DFT results

## trigonal ScInN2 (space group P3m1), (11-20) surface plane, 7.1 Å thick film
DFT-LDA results
surface energy: 1.75 J m-2

## trigonal Li3Al2GaO6 (space group P31m)
PW91 results
remark: doubtful: it includes the strain energy of another functional's geometry
formation energy from the elements: -2.31 eV atom⁻¹

## rhombohedral CdCl2 (cadmium(II) chloride) (space group R-3m), freestanding sheet, 5 ML
DFT-LDA results
EA: 4.88 eV

## Cu4BiAs2PS4 (space group Pm)
DFT-LDA results
mean density of states in a window of roughly ±0.4 eV centred on EF: 0.141 states/eV per atom